First-principles data

1. HfTi3 in P4/mmm, +4.5% shear strain between [110] and [001]: PET-OMAD-S (machine-learned potential) minimum optical phonon frequency ω$_{min}$ at the Γ point (imaginary modes negative) 95.83 1/cm
2. Ga$_{2}$AlAs$_{3}$ in Imm2, No. 44, +1% biaxial strain in the (001) plane: GFN1-xTB (tight binding) minimum optical phonon frequency ω$_{min}$ at the Γ point (imaginary modes negative) 62.44 1/cm